compound & system & theory & remark & energy (enthalpy) relative to AbbA BccB stacking [meV per unit cell] & vertical distance between the nearest atomic planes of adjacent layers [Å] \\
\hline
double-layer InSe with no interlayer rotation at the halfway point of the slip between AbbA BccB and AbbA CaaC stacking orders & compressed along the stacking direction at 0.5 GPa, stacking written bottom first, anions in caps & optB86b-vdW & not checked against measurements; sensitive to the choice of valence shells & 26.04 & 3.051 \\